[PET-OMat-S (machine-learned potential)] TiIrO3 (R3): lowest optical phonon at the zone centre (negative if imaginary) = 112.8 cm⁻¹
[PET-OMAD-S+D3(BJ) (machine-learned potential)] Al2NP (P3m1), at 20 GPa: lowest optical phonon at the zone centre (negative if imaginary) = -25.30 cm⁻¹
[DFT-LDA] Ta2NbN3 (No. 155), under biaxial strain of +0.8% in the (10-10) plane: lowest optical phonon at the zone centre (negative if imaginary) = 219.8 cm⁻¹
[DFT (r2SCAN)] perovskite cesium cadmium fluoride: lowest optical phonon at the zone centre (negative if imaginary) = 84.84 cm⁻¹, mean electronic relative permittivity = 2.512, long-wavelength refractive index (mean over directions) = 1.585, birefringence (extraordinary less ordinary index) = 0.000
[DFT (PBE)] chalcopyrite copper gallium diselenide: lowest optical phonon at the zone centre (negative if imaginary) = 62.49 cm⁻¹
[PET-OMat-S (machine-learned potential)] GaAlN2 (P3m1): lowest optical phonon at the zone centre (negative if imaginary) = 184.9 cm⁻¹
[PW91] Mg3P2 (magnesium phosphide) (No. 164): lowest optical phonon at the zone centre (negative if imaginary) = 168.0 cm⁻¹
[DFT (PBE)] LaAlSi (No. 109), under biaxial strain of -1% in the (001) plane: lowest optical phonon at the zone centre (negative if imaginary) = 107.1 cm⁻¹
[DFT (PBE)] ordered ZnSe0.5Te0.5 (No. 160): lowest optical phonon at the zone centre (negative if imaginary) = 47.02 cm⁻¹
[PET-OMAD-S+D3(BJ) (machine-learned potential)] WMoSe4 (P-6m2): lowest optical phonon at the zone centre (negative if imaginary) = 31.69 cm⁻¹
[PET-OMat-S (machine-learned potential)] Tl2Te5 (No. 87): lowest optical phonon at the zone centre (negative if imaginary) = 20.06 cm⁻¹
[Tersoff (force field)] GeSi2 (No. 119), under biaxial strain of +0.5% in the (001) plane: lowest optical phonon at the zone centre (negative if imaginary) = 149.2 cm⁻¹
[PET-OMat-S (machine-learned potential)] ordered AlAs0.875Sb0.125 (No. 25): lowest optical phonon at the zone centre (negative if imaginary) = 54.70 cm⁻¹
[rVV10] ordered Sn0.25Si0.25Ge0.5 (No. 156), under biaxial strain of +3% in the (0001) plane: lowest optical phonon at the zone centre (negative if imaginary) = 47.45 cm⁻¹
[PET-OMat-S (machine-learned potential)] Bi2SSeTe, sheet: lowest optical phonon at the zone centre (negative if imaginary) = 37.91 cm⁻¹
[Stillinger-Weber (force field)] wurtzite CdS (P63mc), +2% uniaxial strain along [11-20]: lowest optical phonon at the zone centre (negative if imaginary) = 95.61 cm⁻¹
[MACE-MPA-0 (machine-learned potential)] Ga2AlP2N (No. 156): lowest optical phonon at the zone centre (negative if imaginary) = 80.31 cm⁻¹
[DFT (PBEsol)] SnSeTe, two-dimensional crystal: lowest optical phonon at the zone centre (negative if imaginary) = 33.92 cm⁻¹
[DFT (PBEsol)] TaAs (tantalum arsenide) (No. 109), under biaxial strain of -3% in the (110) plane: lowest optical phonon at the zone centre (negative if imaginary) = 128.7 cm⁻¹
[DFT (PBEsol)] YInAl2O6 (P-3m1): lowest optical phonon at the zone centre (negative if imaginary) = 99.65 cm⁻¹, mean electronic relative permittivity = 3.942, long-wavelength refractive index (mean over directions) = 1.985, birefringence (extraordinary less ordinary index) = -0.052
[DFT (PBEsol)] ordered In0.25Ga0.5Sc0.25N (No. 156), ε_[0001] = +0.5%, uniaxial: lowest optical phonon at the zone centre (negative if imaginary) = 76.03 cm⁻¹
[MACE-MPA-0 (machine-learned potential)] Ru2PdPtSi2 (No. 187): lowest optical phonon at the zone centre (negative if imaginary) = -119.7 cm⁻¹
[PET-MAD-S 1.6 (machine-learned potential)] InGaAlP3 (P3m1): lowest optical phonon at the zone centre (negative if imaginary) = 40.28 cm⁻¹
[SevenNet-0 (machine-learned potential)] TaRu3 (No. 221): lowest optical phonon at the zone centre (negative if imaginary) = 70.02 cm⁻¹